DFT results

* rutile SnO2 (P4_2/mnm), Al_Sn-Nb_Sn associate, charge +1, spin 1/2, about Cs symmetry, nucleus: Sn with 6 O at 2.05 to 2.10 Å, 4.63 Å from the atom with the most spin, mean of 2 alike: HSE06 (remark: the isotropic part lacks core polarization) Fermi contact term of the ¹¹⁹Sn hyperfine interaction 28.8 MHz, anisotropic ¹¹⁹Sn hyperfine coupling constant b (A∥ = a + 2b) -1.57 MHz